DFT results

| Formula | System | Method | Remark | Energy change on ligand uptake [eV] |
|---|---|---|---|---|
| fluorinated monoclinic ZrO2(-111), with 18.0 F per nm² | reaction Zr* + F* + HCOOH(g) → Zr(HCOO)* + HF(g) at a top Zr atom (originally bonded to 6 F; already out on the surface, 6.4 Å from its lattice site), in a rebuilt form of the surface, 1.33 nm² cell | rev-vdW-DF2//r2SCAN+rVV10 | not checked against measurements; includes a rearrangement of the surface; the surface has many rebuilt forms, and lower ones may exist; the surface is metastable, as it has a lower form | -0.08 |
| 5-coordinated surface site of GaF₃ (011̄2) | reaction GaH* + F* + SiH4(g) → GaH2* + SiH3F(g) at a top Ga atom (originally bonded to 5 F), 2.01 nm² cell | r2SCAN+rVV10 | not checked against measurements; a state may be metastable | 0.25 |